DFT results

Compound; Symmetry; Case; measured; Functional; Remark; Result
KInO2; P6_3/mmc; (11-20) facet, 8.3 Å thick film; -; DFT-PBEsol; -; ionization energy 4.2 eV
Ir2PdNi; R-3m; (11-20) surface, 6.7 Å film; -; DFT (r2SCAN); -; surface energy 2.6 J/m2
Tl2WCl4Br2; C2/m; -; -; DFT-PBEsol; -; formation energy -0.9 eV/atom
Mg4Pt2InAl; P-6m2; (11-20) facet, 9.0 Å thick film; -; HSEsol; -; work function 4.2 eV
Sr2Zn3As2O2; I4/mmm; (100) facet, 6.1 Å thick film; -; DFT (r2SCAN); -; ionization energy 3.9 eV
Cs4HgP2; R-3m; neutral antisite phosphorus on the mercury sublattice (PHg), 28-atom cell, chemical potentials of the pure elements; -; hybrid DFT (HSE06); doubtful: it includes the strain energy of another functional's geometry; formation energy 0.4 eV
VWMoGe6; Fmm2; (100) facet, 9.3 Å thick film; -; DFT-PBEsol; -; "density of states within about 0.2 eV of the Fermi level 0.764 states/eV per atom; spin polarisation near the Fermi level -3.48 %; largest spin moment on one atom 1.355 μB"
ScSbSeTe2; -; bromine replacing selenium (BrSe) in a sheet, 1 in every 4 substituted; -; N12; -; substitution energy 0.5 eV
Mn2SbVO6; P21/c; (010) surface, 5.4 Å film; -; DFT-PBEsol; not the ground state; electron affinity 4.3 eV
In2VO5; Cmcm; (001) surface, 5.1 Å film; -; MVS; -; work function 2.7 eV
NbW7; P4/mmm; molybdenum replacing tungsten (MoW) (site 4 of 4), 1 in every 28 substituted; -; optB86b-vdW; -; density of states within about 0.4 eV of the Fermi level 0.424 states/eV per atom
ScTi3; P6_3/mmc; lutetium replacing scandium (LuSc), 1 in every 6 substituted; -; DFT (r2SCAN); -; "lattice constant a 6.096 Å; lattice constant c 4.723 Å; mean distance from the doped site to its 12 nearest neighbours 3.042 Å; change in volume per atom 0.796 %"
MnPd3; P6_3/mmc; -; MnPd3 (long-period Cu3Au-type superlattice, I4/mmm): ordered moment 4.1 μB (powder, for Mn, neutron diffraction); DFT (r2SCAN); -; "density of states within about 0.4 eV of the Fermi level 0.726 states/eV per atom; spin polarisation near the Fermi level -23.95 %; largest spin moment on one atom 4.287 μB"
molybdenum diphosphide; P2_1; -; -; DFT-PBEsol; -; volume 14 Å³/atom
Zr2O; P-3m1; (11-20) facet, 8.2 Å thick film; -; HSE12; -; work function 2.8 eV
orthorhombic AgCNS; -; tin replacing sulfur (SnS), 1 in every 8 substituted; -; DFT (r2SCAN); -; "lattice constant a 7.006 Å; lattice constant b 11.46 Å; lattice constant c 4.117 Å; mean distance from the doped site to its nearest neighbour 2.192 Å; change in volume per atom 1.901 %"